DFT results

Calculations on Cu2IrO4 in P2/m with r2SCAN yield a net magnetic moment μ of 0.00 μB per atom.
Calculations on BaCaPtAs2 in C2/m with r2SCAN yield a density of 6.72 g/cm3, a decomposition energy ΔEd (compound minus competing phases) of 54 meV atom⁻¹ and a cohesion energy of 4.27 eV atom⁻¹.
With r2SCAN, we obtain for RbN in C2/m a density of 2.15 g/cm3, a decomposition energy ΔEd (compound minus competing phases) of 6 meV atom⁻¹, a cohesion energy of 2.90 eV atom⁻¹ and a density of states at the Fermi level of 0.51 per eV per atom.
Calculations on LaSe2F in Imma with r2SCAN+rVV10 yield a density of 5.20 g/cm3 and a cohesion energy of 4.93 eV atom⁻¹.
With r2SCAN+rVV10, we obtain for CaRhAs in P2_13 an atomic volume of 21.2 Å3/atom.
Calculations on YNbCo in P4/nmm with r2SCAN yield a net magnetic moment μ of 0.00 μB per atom.
Calculations on Ca2TaN3 in Cmc21 (no spin) with r2SCAN yield a heat of formation of -1.48 eV atom⁻¹.
Calculations on Sn3Si in P2221 with r2SCAN yield a density of 5.13 g/cm3, a decomposition energy ΔEd (compound minus competing phases) of 69 meV atom⁻¹, a cohesion energy of 3.54 eV atom⁻¹ and a density of states at the Fermi level of 0.02 per eV per atom.
Calculations on V2RuRhAs2 in P-4m2 with r2SCAN yield an atomic volume of 15.9 Å3/atom.
Calculations on NaLiTe in P4/nmm with r2SCAN yield a shear modulus of elasticity of 16 GPa and an E-modulus of 39 GPa.
With r2SCAN+U, we obtain for RuWO4 in I4_1md a heat of formation of -1.71 eV atom⁻¹.
Calculations on CoPdSn in P4/nmm (double counting: fixed, bands: pbesol, kelvin: 600) with PBEsol+DMFT at 600 K with a fixed double counting yield a spectral weight on magnetic ions normalised to the total at the poorer edge of the DMFT energy gap, assigned 0 if there is no gap or a broad band sets it of 0.00 %.
Calculations on the (10-11) surface of ScNb3B8 in P6/mmm with r2SCAN yield a work function φ of 3.91 eV.
Calculations on AlTiTaO6 in P321 with HSE06 yield an atomic volume of 10.0 Å3/atom.
With r2SCAN, we obtain for Mn2CoIrSi2 in Pmn2_1 a largest local moment of 3.59 Bohr magnetons, a saturation magnetization of 1.17 T, a magnitude of the spin polarisation P at the Fermi energy of 25 % and a FM stabilisation energy against the most favourable competing order of 32 meV per magnetic atom.
Calculations on CuSnOF7 in P4mm with r2SCAN+rVV10 yield a heat of formation of -1.78 eV atom⁻¹.